| Crystal | Symmetry | Functional | Remark | Formation energy from the elements [eV/atom] |
|---|---|---|---|---|
| In5PBi2Sb2 | C2/m | HSE06 hybrid DFT | - | 0.01 |
| KAlS2 | I-4m2 | WC | doubtful: it includes the strain energy of another functional's geometry | -1.26 |
| Sr2Ca4TeSe5 | C2 | PET-MAD-S 1.6 (machine-learned potential) | - | -2.26 |
| SrZnGeS4 | I-4 | mBEEF | - | -1.15 |
| ordered SbGaS2.5Se0.5 | C2 | HSE06 hybrid DFT | - | -0.41 |
| Sn3Si2Ge4C3 | Cm | r2SCAN meta-GGA | - | 0.38 |
| Pd4AgAl5 | P4/mmm | AM05 | - | -0.74 |
| CuAgZnSiSTe3 | P1 | rMS-RPBEl | - | -0.18 |
| rocksalt beryllium telluride | - | RPA@r2SCAN | - | 0.04 |
| BaMg3Se4 | P63/mmc | rVV10 | doubtful: it includes the strain energy of another functional's geometry | -1.37 |
| Hf2MnAu | P4/mmm | TPSS | - | -0.38 |
| LiBeZrAu | F-43m | PET-MAD-S 1.6 (machine-learned potential) | - | -0.23 |